Computed values

We ran MACE-MPA-0 (machine-learned potential) on a neutral missing P atom (site 4 of 5) in B6P5As in Cm (24-atom supercell, referenced to the pure elements) (remark: doubtful: the cell, or its vacuum, may be too small for this result) and found that its E_form is 3.75 eV.
We ran GGA-PBEsol on Al6P5Sb in C2 (remark: doubtful) and found that its m_h* (harmonic average over directions) is 0.318 m₀.
We ran GGA-PBEsol on MnFePtNi3 in P4mm and found that its softest optical mode frequency at q = 0 (negative if unstable) is 86.12 cm^-1.
We ran PBEsol+U on Ti replacing Ta in BiTa3K4O12 in Im-3m (substituted fraction x = 1/6) and found that its calculated widest gap in the density of states around E_F is 0.759 eV and its calculated E_LUMO − E_HOMO is 0.000 eV.
We ran N12 on a neutral Ni-on-Sb antisite defect (site 2 of 3) in Ni5Nb3Sb5 in C2 (26-atom supercell, referenced to the pure elements) (remark: doubtful: it includes the strain energy of another functional's geometry) and found that its E_form is 3.72 eV.
We ran PET-OMat-S (machine-learned potential) on NiRh4 in I4/m and found that its compression modulus is 238 GPa.
We ran GGA-PBEsol on CoMn3 in Fm-3m (remark: doubtful) and found that its C12 is 154.5 GPa, its C44 is 130.2 GPa, its maximum site-projected spin moment is 2.524 μB, its Poisson's ratio (Voigt–Reuss–Hill average) is 0.286, its polycrystalline longitudinal sound velocity is 6.264 km/s and its transverse sound velocity v_t of the polycrystalline aggregate is 3.428 km/s.
We ran r2SCAN+rVV10 on an Al3NiCa3Si2(10-10) slab in P-62m (film thickness 17.7 Å) and found that its E_surf is 1.28 J/m².